{"compound": "Pb4S3O", "system": "sheet", "method": "DFT (PBE)", "ionization energy [eV]": 3.8}
{"compound": "ordered WS1.5Se0.5", "space_group": "#8", "system": "sheet, 3 layers", "method": "PBE+D3(BJ)", "remark": "doubtful", "ionization energy [eV]": 4.4}
{"compound": "InGaSTe", "space_group": "#31", "system": "(100) surface plane, 8.2 Å film", "method": "PBE0@PBE", "ionization energy [eV]": 6.1}
{"compound": "YIn2N3", "space_group": "Immm", "system": "(010) surface, 9.7 Å film", "method": "vdW-DF-C09", "ionization energy [eV]": 4.1}